clean silicon (100) surface with p(2×2) dimer buckling, band of the Hf-Cl stretch of Cl bonded to Hf (mixed with the motion of the slab's own bonds; the lower in wavenumber of 2 such; 2 modes per cell) at the reacting site after the step HfCl4 → HfCl3* + Cl*, 1.2 nm² supercell; rev-vdW-DF2 (remark: the product may have lower forms; less sure, as it couples to atoms that were held); intensity-weighted mean harmonic frequency 327 cm-1
amorphous SiO2 with 4.1 OH/nm², band of the bend of OH bonded to Hf and Si (mixed with the Si-O stretch of O bonded to Hf and Si; the higher in wavenumber of 2 such; one mode per cell) at the reacting site after the step (O)2HfCl2* + H2O → (O)2HfCl(OH)* + HCl (earlier: HfCl4 binds at O-H and loses Cl as HCl, then the grafted group loses Cl as HCl to another O-H), 1.5 nm² supercell; r2SCAN+rVV10 (remark: such values missed their lab check in r2SCAN+rVV10; one small patch, and a learned potential made the glass; the product may have lower forms); harmonic vibrational frequency 1014 cm-1